According to r2SCAN-D4//ωB97X-D3(BJ), the gas-phase dissociation GaMe(OEt) → GaMe + OEt (remark: not checked against measurements; a structure keeps a stray imaginary mode) has a bond dissociation energy at 0 K of 2.33 eV. According to ωB97M-V//ωB97X-D3(BJ), the gas-phase dissociation MoCpH2 → MoCpH + H (remark: not checked against measurements; a ground state's spin is unsure) has a bond dissociation energy at 0 K of 2.81 eV.